Simulation summary

Q: What does PET-OMat-S (machine-learned potential) give for In3Al3P3SbAs2 in Pm?
A: The polycrystalline longitudinal sound velocity is 4.823 km s⁻¹, the isotropic aggregate VS is 2.690 km s⁻¹ and the ΘD (elastic) is 302.1 K.

Task: estimate the PET-OMAD-S (machine-learned potential) result for AgLiS in F-43m.
Answer: polycrystalline longitudinal sound velocity 4.073 km s⁻¹, isotropic aggregate VS 1.939 km s⁻¹ and ΘD (elastic) 252.4 K